r²SCAN predicts that Mg<sub>5</sub>Pd<sub>2</sub>Sn<sub>4</sub> (No. 55) has a Bader volume averaged over Mg sites of 6.6 Å3, a Bader volume averaged over Pd sites of 28.2 Å3 and a Bader volume averaged over Sn sites of 34.2 Å3.